At the DFT-LDA level, Ba2PSbSe6 (space group Fm-3m) shows a volume per atom of 26.4 Å^3/atom.

At the DFT (PBEsol) level, Ga6P2AsSb3 (space group Pm) shows a volume per atom of 24.6 Å^3/atom.

According to PET-OMat-S (machine-learned potential), Nb3Zr (space group Cmmm) (biaxially strained by -1.2% in the (001) plane) has an E_strain of 1.794 meV per atom and an average in-plane normal stress (+ tensile, − compressive) of -1.210 GPa.

At the DFT-LDA level, NbScBa2O6 (space group P4/mmm) shows a calculated lowest direct band-gap energy E_dir of 0.633 eV.